An O atom (bonded to 3 In; 3.46 Å from the defect) at interstitial H (charge -1; as a hydroxyl; nearest metals Zn at 2.5 Å, In at 2.5 Å, In at 2.6 Å, Zn at 2.6 Å and In at 3.6 Å) in a-InGaZnO4 (low density, 5.24 g/cc) was studied in HSE06 on r2SCAN geometries (remark: such values missed their lab check; a learned potential made the glass; metals trap two of the electrons, and in HSE06 such forms are almost never as stable as charge +1; includes a lasting rearrangement of the glass), where its quadrupole coupling C_Q of ¹⁷O equals 6.06 MHz.